CH3|Ge2|H at +1.5% strain with 8.5×10¹² holes per cm² / Quantum ESPRESSO (PBE, charged gate) / Stark shift of the band gap: 10 meV / VG: 0.0710 V / capacitance-equivalent thickness (CET): 1.70 nm
H|Ge1Si1|Br at +2% strain with 12.5×10¹² electrons per cm² / VASP (PBE, rigid bands) / Stark shift of the band gap: 1 meV